| formula | case | functional | Bader net atomic charge of the reacting W at the saddle point [e] | Bader net atomic charge of the reacting C at the saddle point [e] | Bader net atomic charge of the reacting H at the saddle point [e] |
|---|---|---|---|---|---|
| bare W(110) surface | reaction Zr(NMe2)4 → C8H23N4Zr* + H* (by C-H scission; Zr(NMe2)4 = tetrakis(dimethylamido)zirconium) at a full inhibitor layer of bis(dimethylamino)dimethylsilane (bound by SiMe2(NMe2)2 → SiC4H12N* + C2H6N*; 1.3 per nm²), less one molecule per cell,, surface cell area 1.48 nm² | r2SCAN+rVV10 | 0.22 | 0.11 | -0.18 |